DFT results

| compound | space group | case | functional | result |
|---|---|---|---|---|
| CuF3 | - | point defect O_{F} in a sheet, 1 in 24 | SevenNet-0 (machine-learned potential) | substitution energy E_sub 2.44 eV |
| orthorhombic Ga3AlP2As2 | Cmm2 | - | HISS | calculated widest band gap in the vicinity of the Fermi level 2.179 eV; calculated occupied-unoccupied gap 2.179 eV |